First-principles data

crystal; space group; case; theory; result
Heusler Co₂MnSi; Fm3̄m, no. 225; on the lattice of Co2MnGa; DFT (PBEsol); "avg. NN distance rNN 2.439 Å; average nearest-neighbor distance at the 8-coordinate Si site 2.439 Å"
ScY2AlO6; R3; on the lattice of ScIn2AlO6; DFT (PBE); "avg. NN distance rNN 1.993 Å; average nearest-neighbor distance at the 6-coordinate Y site 2.259 Å"
rhombohedral In₄GaAs₂Sb₃; R3m, no. 160; +3% biaxial strain in the (001) plane, other dimensions held; DFT (PBE); "avg. NN distance rNN 2.770 Å; shortest Sb–neighbor distance in the first coordination shell 2.735 Å; d_max from Sb to its first coordination shell 2.901 Å"
monoclinic InGa₃AlP₅; Cm, no. 8; on the lattice of InGa3AlAs5; DFT (PBE); "avg. NN distance rNN 2.495 Å; average nearest-neighbor distance at the 4-coordinate P site 2.528 Å"
hexagonal CaMnN₂; P6₃/mmc, no. 194; +1.5% biaxial strain in the (11-20) plane, other dimensions held; DFT (PBE); "avg. NN distance rNN 2.161 Å; shortest Mn–neighbor distance in the first coordination shell 2.072 Å; d_max from Mn to its first coordination shell 2.092 Å"
orthorhombic nickel germanide; Pnma, no. 62; +1.5% biaxial strain in the (001) plane, other dimensions held; DFT (PBE); "avg. NN distance rNN 2.372 Å; shortest Ni–neighbor distance in the first coordination shell 2.372 Å; d_max from Ni to its first coordination shell 2.850 Å"
trigonal ordered GaP₀.₅As₀.₅; P3m1, no. 156; on the lattice of In2PAs; r2SCAN meta-GGA; "avg. NN distance rNN 2.569 Å; average nearest-neighbor distance at the 4-coordinate Ga site 2.601 Å"
Al2S3; R-3; on the lattice of Cr2S3; DFT-LDA; "avg. NN distance rNN 2.278 Å; average nearest-neighbor distance at the 6-coordinate Al site 2.314 Å"
tetragonal TaVO₅; I4mm, no. 107; on the lattice of TaNbO5; DFT (PBE); "avg. NN distance rNN 1.878 Å; average nearest-neighbor distance at the 5-coordinate V site 1.870 Å"
rhombohedral BiAlO₃; R3c, no. 161; on the lattice of BiFeO3; DFT (PBE); "avg. NN distance rNN 1.977 Å; average nearest-neighbor distance at the 6-coordinate Al site 2.020 Å"
trigonal ordered In₀.₅Al₀.₅Sb; P3m1, no. 156; +1.8% shear strain between [11-20] and [0001]; DFT (PBEsol); "avg. NN distance rNN 2.708 Å; shortest Al–neighbor distance in the first coordination shell 2.675 Å; d_max from Al to its first coordination shell 2.715 Å"
MoGeSi; P21/m; +3% uniaxial strain along [100], other dimensions held; DFT (PBE); "avg. NN distance rNN 2.578 Å; shortest Ge–neighbor distance in the first coordination shell 2.547 Å; d_max from Ge to its first coordination shell 3.115 Å"
PtPdAuIn; Pmm2; +1% biaxial strain in the (001) plane, other dimensions held; DFT (PBE); "avg. NN distance rNN 2.869 Å; shortest Pd–neighbor distance in the first coordination shell 2.874 Å; d_max from Pd to its first coordination shell 3.063 Å"
tetragonal SnGe₂S₃; P4/mmm, no. 123; on the lattice of SnGe2Se3; r2SCAN meta-GGA; "avg. NN distance rNN 2.678 Å; average nearest-neighbor distance at the 6-coordinate S site 2.884 Å"
In2Al3As3Sb2; P1; on the lattice of Ga2Al3As3Sb2; DFT (PBEsol); "avg. NN distance rNN 2.488 Å; average nearest-neighbor distance at the 4-coordinate In site 2.635 Å"
HfSiCSn; P3m1; on the lattice of GeSiCSn; rev-vdW-DF2; "avg. NN distance rNN 2.317 Å; Hf-site bond distance averaged over the first neighbor shell 2.805 Å"